First-principles data

Formula	System	Method	Remark	Surface energy (mean of both faces, relative to the crystal and free HF and H2O at 0 K) [J/m2]	Energy relative to the bulk monoclinic (P21/c) phase and free HF and H2O at 0 K [meV per cation]	Energy of the crystal that it was cut from relative to the bulk monoclinic (P21/c) phase [meV per cation]	Energy change from the bare film (per O replaced by 2 F, taking up HF and giving off H2O, negative if favorable) [eV]	Magnitude of the difference between its faces' vacuum levels [eV]
a free-standing (101) film of 5 cation layers cut from tetragonal (P42/nmc) ZrO2	indexed on a 3.6 × 3.6 × 5.2 Å cell, with 1 × (O replaced by 2 F) on each face per 45 Å² cell	PBEsol on r2SCAN+rVV10 geometries	not checked against measurements	0.4	182.2	78.7	-2.345	0.00